| crystal | space group | system | functional | remark | result |
|---|---|---|---|---|---|
| Mn_i in a-SiCN:H ([H] = 39 at.%) | - | for q = +1, averaged over cells with only the lowest-energy site of each counted | r²SCAN | the glass is a bond-switching model | Bader charge of Mn 1.14 e; net spin moment 4 μB |
| AlN(0001), with three F for every four top Al atoms, after adsorbing 6.0 HF per nm² | - | 1.00 nm² cell | r2SCAN+rVV10 | a rebuilt layer, which a real surface needn't reach; the polar slab has an unscreened field | mean Bader charge before the modification (surface Al bonded to 1 F of the added atoms) 2.52 e; mean Bader charge after the modification (surface Al bonded to 1 F of the added atoms) 2.55 e; mean length of the intact back bonds to F, N before the modification (surface Al bonded to 1 F of the added atoms) 1.877 Å; mean length of the intact back bonds to F, N after the modification (surface Al bonded to 1 F of the added atoms) 1.937 Å |
| amorphous In-Ga-O with In:Ga = 2:1 | - | In atom (bonded to 6 O; to 7 O without the defect; 2.16 Å from the defect) at an O vacancy (charge +2; the missing O was bonded to 2 In and 1 Ga; nearest metals Ga at 2.0 Å, In at 2.2 Å, In at 2.6 Å, In at 3.0 Å and Ga at 3.4 Å) | HSE06 on r2SCAN geometries | such values missed their lab check, which had only other elements; a learned potential made the glass | quadrupole coupling C_Q of ¹¹⁵In -194 MHz |
| hydroxyl-covered (0001) face of alpha-Al2O3 with 15.3 bridged OH groups/nm² | - | gain peak (mostly the antisymmetric C-H stretch of CH2 bonded to two C) in the infrared difference spectrum (after less before, reacting groups only, field normal to the surface, 20 cm-1 line width) of the step O-H* + Ru(EtCp)2 → O-Ru(EtCp)* + EtCpH, cell area 1.4 nm² | r2SCAN+rVV10 | such values missed their lab check in r2SCAN+rVV10; the product may have lower forms | harmonic wavenumber 3004 cm-1 |
| the gas-phase reaction Hf(MeCp)2(CH3)2 + SiH3OSiOSiH3 → Hf(Si(CH3)(OSiH3)2)(MeCp)2(CH3) | - | second reactant: a molecular model of a twofold Si, which is a silylene; surface modeled: silica | PBE0-D3(BJ)//ωB97X-D3(BJ) | not checked against measurements | reaction enthalpy at 298 K -187.6 kJ/mol |
| diffusive transport of aluminum along the Rh(111)/TiN(111) coincidence interface (TiN terminated by Ti) | - | 16:13 heterointerface supercell, azimuthal angle 13.9°, misfit strain of -0.4% and -0.4% accommodated in TiN | RPBE | the same calculation in r2SCAN missed its lab check; an idealized interface; metastable, as the host can rebuild around the defect | energy of the pair of substitutional Al and a vacancy on Rh sites above the most stable state of Al there 1.32 eV |
| TiO2(110) (rutile, fluorinated, 5.2 terminal F nm⁻² + 5.2 bridging F nm⁻²) | - | surface Ti atom (bonded to 4 O and 2 F, and to O of the adsorbate; 1.5 Å below the adsorbate-free surface's top heavy atom) beside intact adsorbed MeOH, adsorbed at an areal density of 0.87/nm² | r2SCAN+rVV10 | one of several forms of this termination; the surface is metastable, as it has a lower form | shortest bond length Ti-O 1.79 Å; longest bond length Ti-O 2.10 Å; bond length Ti-F 1.96 Å; bond length Ti-O (to the adsorbate) 2.18 Å |
| gas-phase dissociative ionization e⁻ + HfF4(NCMe) → HfF4 + MeCN⁺ + 2 e⁻ | - | NCMe: acetonitrile | CCSD(T)//ωB97X-D3(BJ) | not checked against measurements | thermochemical threshold energy at 0 K 12.96 eV |
| alpha-BeO | - | arsenic interstitial defect (As(i)), +3 charge state, excluding phonon scattering by free carriers, isotropic average | PBEsol (partly with r2SCAN force constants) + T-matrix and Boltzmann transport | the same calculation in r2SCAN missed its lab check on dopants that give free carriers; the defect's scattering is probably a little low | lattice thermal conductivity at 300 K (1e17 defects/cm³) 369 W/(m K); lattice thermal conductivity at 300 K (1e18 defects/cm³) 355 W/(m K); lattice thermal conductivity at 300 K (1e19 defects/cm³) 266 W/(m K); lattice thermal conductivity at 300 K (1e20 defects/cm³) 96.9 W/(m K); lattice thermal conductivity at 300 K (1e21 defects/cm³) 25.2 W/(m K) |
| the reaction cyclo[CH2CHCHCH2CHCHCHCH]* → cyclo[CCH2CHCHCHCHCH2CH]* + H* on Al/Cu-terminated θ-CuAl2(101) | - | - | harmonic transition-state theory on RPBE//rev-vdW-DF2 | - | log10 of the reaction probability per collision from the gas (300 °C) -18.9 |
| O_i near the interfaces of HfO2 with a SiO2 interlayer on Si(001) | - | 0.8 Å from interface 1 into the Si, upper Si(001)–SiO2 interface, q = 0: bonded to 2 Si, q = -2: bonded to 2 Si | HSE06 | one site in one model; one charge is only metastable; the defect moves or rebonds away from this site; not converged with the cell's size; its depth differs with its charge; this method missed its lab check; includes rebonding | mass-weighted displacement ΔQ between the charge states (-1/-2) 22.6 amu^½ Å |
| polar orthorhombic ZrO2 with Ce substituting for 12.5% of the cations | - | (111) film, -2% biaxial strain, one Zr28Ce4O64 SQS, lowest-barrier unconstrained switching path found, 32 f.u. | HSE06 on r2SCAN+rVV10 geometries | - | theoretical band gap (at the transition state) 4.0 eV |
| otherwise adsorbate-free InN(10-10) surface | - | reaction C2H5* + H* → C2H6(g) (recombinative desorption) at two top atoms that face each other across a trough (In-C2H5 and N-H), 1.61 nm² surface cell | r2SCAN+rVV10 | - | C-H distance at the transition state (a bond that the reaction forms) 1.38 Å; In-C distance at the transition state (a bond that the reaction breaks) 2.46 Å; N-H distance at the transition state (a bond that the reaction breaks) 1.39 Å; lower bound on the transition state's imaginary frequency 1433 cm-1 |
| AlAs8Ga7 | F-43m | tantalum-on-gallium substitution (Ta(Ga)), ordered compound, not a random alloy, Wyckoff site 4a, 4 × As at d_avg = 2.46 Å | r²SCAN | - | Bader charge of the Ta atom (defect charge +2) 1.56 e; Bader charge of the Ta atom (defect charge +1) 1.45 e; Bader charge of the Ta atom (defect charge 0) 1.29 e |
| H_i in a-In-Sn-O (In:Sn = 5:1) | - | - | DD-PBE0 | a learned potential made the glass; not checked against measurements | standard deviation over sites of the lowest single-hop barrier (charge +1, the proton moves to another O) 0.17 eV |
| NV | P-6m2 | vacancy-assisted beryllium migration, substituting for V, as a complex with a vacant V site | RPBE on r2SCAN geometries | not checked against measurements; a structure wasn't relaxed in its final electronic state; activation energies built on it missed their lab check | migration barrier (within the (001) plane) 2.50 eV; upper bound on the migration barrier (in all three dimensions) 2.89 eV; top of the highest hop in which the guest moves (above the lowest guest-vacancy pair) 2.29 eV |